Calculated properties

Task: estimate the r2SCAN result for a sheet of HfTiSnS6 (Cm) (3 layers).
Answer: directional harmonic mean hole mass ⟨1/mh*⟩⁻¹ 0.487 m0

Q: What does SevenNet-l3i5 (machine-learned potential) give for Ni3Sn2(10-11) surface (R-3m) (4.4 Å slab)?
A: The E_surf is 0.96 J/m2.